{"formula": "bare Pd(111)", "case": "surface Pd atom (bonded to 9 Pd, and to O of the adsorbate; level with the adsorbate-free surface's top heavy atom) beside intact adsorbed hexafluoroacetylacetone (enol), coverage 0.95 per nm²", "xc": "PBEsol ΔSCF on r2SCAN+rVV10 geometries", "remark": "its lab check passed, but had no case like this", "BE(Pd 3d5/2) relative to the Fermi edge with single-line experimental calibration [eV]": 335.11, "Pd 3d5/2 relative binding energy (substrate line set to zero) [eV]": 0.02}